Computed values

compound; space group; system; method; remark; E_vac − EF [eV]
Ta2MnFe; P4/mmm; (110) surface, 8.6 Å film; r²SCAN; -; 4.7
Zr3C2 (11-20); No. 166; thickness t = 5.0 Å; HSE06; -; 3.0
MoCS (010); No. 36; thickness t = 20.2 Å; r²SCAN; -; 4.8
Sc2Mn2Ga2C (100); No. 12; thickness t = 13.0 Å; r²SCAN; doubtful: the cells may be in different spin or electronic states, so their differences needn't come from the stated change; 4.1